| Formula | Symmetry | Case | Method | Result | experiment |
|---|---|---|---|---|---|
| Li4V5O10 | P1 | - | r2SCAN+U | density 4.12 g/cm³; energy above competing phases 32 meV/atom | - |
| melilite Sr2CoGe2O7 | - | - | r2SCAN+U | density 4.57 g/cm³; energy above competing phases -13 meV/atom | - |
| NaAuTe | F-43m | spin polarization neglected | r2SCAN+rVV10 | density 7.87 g/cm³; cohesive energy 3.01 eV/atom; states at Fermi level 0.008 per eV per atom | - |
| Gd11Ni4In9 | Cmmm | - | r2SCAN meta-GGA | density 8.59 g/cm³; energy above competing phases -5 meV/atom; cohesive energy 4.09 eV/atom; states at Fermi level 0.45 per eV per atom | - |
| CsAu2Bi2 | C2/m | - | r2SCAN+rVV10 | density 10.40 g/cm³; energy above competing phases 19 meV/atom; cohesive energy 2.91 eV/atom; states at Fermi level 0.40 per eV per atom | - |
| U2Re3Si5 | P4/mnc | - | r2SCAN meta-GGA | density 11.81 g/cm³; energy above competing phases -41 meV/atom; cohesive energy 6.19 eV/atom; states at Fermi level 0.63 per eV per atom | - |
| Ca23Zr4VO32 | Cmmm | - | r2SCAN0 | density 3.61 g/cm³; energy above competing phases 21 meV/atom | - |
| Y2ZnSe4 spinel | - | - | r2SCAN+rVV10 | density 4.99 g/cm³; energy above competing phases 47 meV/atom; cohesive energy 4.77 eV/atom | - |
| Ba3SiO5 | I4/mcm | - | r2SCAN+rVV10 | density 5.84 g/cm³; energy above competing phases -10 meV/atom; cohesive energy 6.09 eV/atom | - |
| K2NaInP2 | Ibam | - | r2SCAN meta-GGA | density 2.81 g/cm³; energy above competing phases -51 meV/atom; cohesive energy 2.58 eV/atom | K2NaInP2 (phase not stated): density 2.813 g/cm³ (orthorhombic, X-ray density) |
| ordered Ga0.875Al0.125RhF6 | R-3 | - | r2SCAN0 | density 5.09 g/cm³; energy above competing phases 14 meV/atom | - |
| BiTiNbO6 | Pna21 | - | r2SCAN meta-GGA | density 6.67 g/cm³; energy above competing phases 12 meV/atom; cohesive energy 6.02 eV/atom | - |
| MgZrN2 | I41/amd | - | r2SCAN meta-GGA | density 5.21 g/cm³; energy above competing phases -112 meV/atom; cohesive energy 5.85 eV/atom | - |
| Y3InO | Pm-3m | - | r2SCAN meta-GGA | density 6.08 g/cm³; energy above competing phases 15 meV/atom; cohesive energy 5.09 eV/atom; states at Fermi level 0.58 per eV per atom | - |
| K3GaV2O8 | P-3m1 | - | r2SCAN+rVV10 | density 3.51 g/cm³; energy above competing phases -1 meV/atom; cohesive energy 5.21 eV/atom | - |
| Al2SnO5 | Cmcm | - | r2SCAN+rVV10 | density 4.82 g/cm³; energy above competing phases 110 meV/atom; cohesive energy 5.88 eV/atom | - |
| TiS | P63/mmc | no spin | r2SCAN meta-GGA | density 4.48 g/cm³; cohesive energy 5.40 eV/atom; states at Fermi level 0.706 per eV per atom | TiS (P63/mmc): density 4.46 g/cm³ |
| Na2Mn3O7 | P-1 | - | r2SCAN+U | density 3.91 g/cm³; energy above competing phases -57 meV/atom | - |
| Zr4CoBi2 | I4/mcm | - | r2SCAN meta-GGA | density 8.64 g/cm³; energy above competing phases 11 meV/atom; cohesive energy 4.98 eV/atom; states at Fermi level 0.46 per eV per atom | - |
| KTi5Te10 | P-1 | - | r2SCAN+rVV10 | density 4.78 g/cm³; energy above competing phases 24 meV/atom; cohesive energy 4.02 eV/atom; states at Fermi level 0.43 per eV per atom | - |
| Zr2CH | P3m1 | spin polarization neglected | r2SCAN meta-GGA | density 6.11 g/cm³; cohesive energy 6.15 eV/atom; states at Fermi level 0.639 per eV per atom | - |
| Sr2Pd2Sb | C2/c | - | r2SCAN+rVV10 | density 6.86 g/cm³; energy above competing phases 57 meV/atom; cohesive energy 3.98 eV/atom; states at Fermi level 0.40 per eV per atom | - |
| GdTe3 | Cmcm | - | optB86b-vdW | density 7.44 g/cm³; energy above competing phases -14 meV/atom; states at Fermi level 0.26 per eV per atom | - |
| Rb7Na4Ce4CuF24 | P1 | - | r2SCAN+U | density 4.01 g/cm³; energy above competing phases 75 meV/atom | - |